| Crystal | Case | Theory | Remark | Segregation energy E_seg relative to the centre of the film (negative if favourable) [eV per La] |
|---|---|---|---|---|
| a free-standing (-111) film of 6 cation layers cut from monoclinic (P21/c) HfO2 | with 2 H2O taken up on each face, doped with 2 La for Hf and 1 O vacancy per 44 Å² cell, dopants in the outermost cation layer | r²SCAN+rVV10 | this method missed its lab check; includes a lasting rearrangement of the host | -1.213 |
| free-standing ZrO₂ slab (parent phase: tetragonal P42/nmc, orientation: (101), cation layers: 6) | clean slab co-doped (1 La_Zr, 1 F_O) per 45 Å² cell, dopants in the cation layer beneath the outermost one, indexed on a 3.6 × 3.6 × 5.2 Å cell | one-shot HSE06 on r²SCAN+rVV10 orbitals and geometries | the same calculation in r2SCAN+rVV10 missed its lab check | -0.428 |
| free-standing (001) slab of antipolar orthorhombic (Pbca) Hf₀.₅Zr₀.₅O₂ with 6 cation layers | indexed on a 10.0 × 5.2 × 5.1 Å cell, Hf and Zr in alternate planes, bare, doped with 1 La for Hf and 1 interstitial H per 53 Å² cell, dopants in the outermost cation layer | PBEsol on r²SCAN+rVV10 geometries | the same calculation in r2SCAN+rVV10 missed its lab check; includes a lasting rearrangement of the host; includes a rearrangement of a face with the dopants in the middle | -2.586 |